r2SCAN predicts that an O atom (bonded to 4 In; 2.80 Å from the defect) at interstitial H (charge +1; as a hydroxyl; nearest metals Zn at 2.4 Å, In at 2.7 Å, In at 2.7 Å, Zn at 2.9 Å and Zn at 3.0 Å) in amorphous mixed oxide of indium, gallium and zinc in the atomic proportions 2:1:3 (remark: not checked against measurements; a learned potential made the glass; without the cell's charged background, about 0.2 eV higher per unit of positive charge; with the core hole its sign may differ) has an O 1s binding energy shift without final-state effects, relative to the O average in the defect-free film of -0.04 eV and an O 1s BE shift (initial state only, same atom, defective minus pristine) of 0.20 eV. ωB97X-D3(BJ) gives the transition state of the gas-phase ligand exchange Co(acac)2 + SiCl4 → Co(acac)Cl + SiCl3OC(CH3)(CHC(CH3)(O)) (quartet path, step 1 of 2; acac: acetylacetonate) a Co–O distance (bond broken in the reaction) of 1.96 Å, a MBO(Co–O) for the bond broken during the reaction of 0.76, a Si–Cl distance (bond broken in the reaction) of 2.07 Å, a MBO(Si–Cl) for the bond broken during the reaction of 1.07, a cobalt–chlorine distance for the bond that the reaction forms of 2.54 Å and a Co–Cl Mayer BO (bond made in the reaction) of 0.29.